## interface model of orthorhombic Hf0.5Zr0.5O2(100) on a-SiO2, Si atom (bonded to 4 O at 1.57 to 1.68 Å; 2.8 Å from the defect's centre; 1.0 Å into the amorphous SiO2 from the interface) at an O vacancy with added F (charge +1; 0.4 Å into the orthorhombic Hf0.5Zr0.5O2 from the interface) in a stack
r2SCAN ΔSCF on HSE06 geometries results
remark: atoms' shifts narrowly missed their lab check; one small model of the interface; the alloy is an ordered stand-in; the frozen core made Si's shifts 12% too large in test molecules
Si 2p binding energy shift relative to the average inside the defect-free amorphous SiO2: 0.39 eV